{"compound": "LaAs2O4I", "space_group": "P4/mmm", "method": "HSE06", "lowest optical phonon at the zone centre (negative if imaginary) [cm⁻¹]": -312.4}
{"compound": "Ag4NiPd", "space_group": "Pmmm, #47", "method": "SevenNet-0 (machine-learned potential)", "lowest optical phonon at the zone centre (negative if imaginary) [cm⁻¹]": 39.54}
{"compound": "α-B", "space_group": "R-3m, #166", "method": "PET-OMat-S (machine-learned potential)", "lowest optical phonon at the zone centre (negative if imaginary) [cm⁻¹]": 505.0}
{"compound": "CuGaTe4Zn2", "space_group": "I-42m, #121", "system": "+0.8% (100) biaxial strain", "method": "PBEsol", "lowest optical phonon at the zone centre (negative if imaginary) [cm⁻¹]": 54.96}
{"compound": "BiNY2", "space_group": "P4/nmm, #129", "method": "HSE06", "lowest optical phonon at the zone centre (negative if imaginary) [cm⁻¹]": 51.11}
{"compound": "Ga2InAsSb2", "space_group": "Imm2", "system": "+3% uniaxial strain along [001]", "method": "PET-MAD-S 1.6 (machine-learned potential)", "lowest optical phonon at the zone centre (negative if imaginary) [cm⁻¹]": 50.78}
{"compound": "ordered MgSi0.75Ge0.25N2", "space_group": "P1, #1", "system": "uniaxial strain ∥ [010]: -1.2%", "method": "r2SCAN", "lowest optical phonon at the zone centre (negative if imaginary) [cm⁻¹]": 199.6, "mean electronic relative permittivity": 4.204, "long-wavelength refractive index (mean over directions)": 2.050}
{"compound": "Ga2Mg3O6", "space_group": "R3m, #160", "system": "-1.6% (0001) biaxial strain", "method": "r2SCAN", "lowest optical phonon at the zone centre (negative if imaginary) [cm⁻¹]": 63.62, "mean electronic relative permittivity": 3.287, "long-wavelength refractive index (mean over directions)": 1.813, "birefringence (extraordinary less ordinary index)": -0.044}
{"compound": "Ag2BaSn3", "space_group": "P6/mmm, #191", "method": "PBEsol", "lowest optical phonon at the zone centre (negative if imaginary) [cm⁻¹]": 34.07}
{"compound": "SrPdZnAl2", "space_group": "I4mm", "method": "HSE06", "lowest optical phonon at the zone centre (negative if imaginary) [cm⁻¹]": 96.47}
{"compound": "ordered ZrS0.5Se0.5Te", "space_group": "P3m1, #156", "system": "at 0.5 gigapascals", "method": "HSE06+D3(BJ)", "lowest optical phonon at the zone centre (negative if imaginary) [cm⁻¹]": 34.76}
{"compound": "AlGa2Mo3Sb3", "space_group": "Fmm2, #42", "system": "-2.4% (100) biaxial strain", "method": "PET-OMAD-S (machine-learned potential)", "lowest optical phonon at the zone centre (negative if imaginary) [cm⁻¹]": 104.7}
{"compound": "ordered CdS0.4Se0.6", "space_group": "R3m, #160", "method": "PET-OMAD-S (machine-learned potential)", "lowest optical phonon at the zone centre (negative if imaginary) [cm⁻¹]": 24.10}
{"compound": "Al3PdTi2", "space_group": "R-3m, #166", "method": "PBEsol", "lowest optical phonon at the zone centre (negative if imaginary) [cm⁻¹]": 105.9}
{"compound": "CuIn2AsSe2", "space_group": "I-4m2", "system": "-3% biaxial strain in the (001) plane", "method": "PBEsol", "lowest optical phonon at the zone centre (negative if imaginary) [cm⁻¹]": 40.67}
{"compound": "Cs2KAuF6", "space_group": "Fm-3m", "system": "on the lattice of Cs2KCuF6", "method": "HSEsol", "remark": "doubtful: a missing or small moment may come from starting with too little spin, or none", "lowest optical phonon at the zone centre (negative if imaginary) [cm⁻¹]": -2393}
{"compound": "1T-PdSe2", "space_group": "P-3m1", "system": "+0.75% shear strain between [0001] and [1-100]", "method": "r2SCAN", "lowest optical phonon at the zone centre (negative if imaginary) [cm⁻¹]": 132.2}
{"compound": "Ag2CaSe4Sn", "space_group": "I-42m, #121", "method": "PBEsol", "lowest optical phonon at the zone centre (negative if imaginary) [cm⁻¹]": 13.87}
{"compound": "CdNi2Sr", "space_group": "R-3m, #166", "method": "PBEsol", "lowest optical phonon at the zone centre (negative if imaginary) [cm⁻¹]": 66.52}
{"compound": "CGeSi5Sn", "space_group": "Pmm2, #25", "system": "[001], [010] shear strain component = +6.75%", "method": "r2SCAN", "lowest optical phonon at the zone centre (negative if imaginary) [cm⁻¹]": 76.21}
{"compound": "KInS", "space_group": "P21/m", "method": "r2SCAN", "lowest optical phonon at the zone centre (negative if imaginary) [cm⁻¹]": 51.72, "mean electronic relative permittivity": 5.939, "long-wavelength refractive index (mean over directions)": 2.437}
{"compound": "AgBaLuSe3", "space_group": "Cmcm, #63", "method": "PBEsol", "lowest optical phonon at the zone centre (negative if imaginary) [cm⁻¹]": 42.52, "mean electronic relative permittivity": 7.814, "long-wavelength refractive index (mean over directions)": 2.795}
{"compound": "CsI2", "space_group": "C2/m, #12", "system": "[010], [100] shear strain component = +2.25%", "method": "r2SCAN", "lowest optical phonon at the zone centre (negative if imaginary) [cm⁻¹]": 14.11, "mean electronic relative permittivity": 4.058, "long-wavelength refractive index (mean over directions)": 2.014}
{"compound": "CrNaS4Ti", "space_group": "Cm, #8", "system": "at 5 gigapascals", "method": "r2SCAN", "lowest optical phonon at the zone centre (negative if imaginary) [cm⁻¹]": 57.98}